monoclinic HfO2, complex formed by N in an interstitial position and substitutional Ti on the Hf site, charge +2, spin 1/2, about C1 symmetry, nucleus: Hf with 7 O at 2.03 to 2.43 Å, 3.23 Å from the atom with the most spin by HSE06 → Voronoi spin population of the atom 0.008 electrons, p-projected spin magnetization within the atom's PAW sphere 0.001 electrons, integrated d spin density inside the atomic PAW sphere 0.006 electrons
diamond cubic Si, complex formed by F in an interstitial position and a substitutional Se atom, charge 0, spin 1/2, about Cs symmetry, nucleus: Si with 4 Si at 2.34 to 2.36 Å, 5.79 Å from the atom with the most spin, mean of 2 alike by PBEsol on HSE06 geometries (remark: probably depends on the cell's size; sensitive to the k-mesh) → Voronoi spin population of the atom 0.004 electrons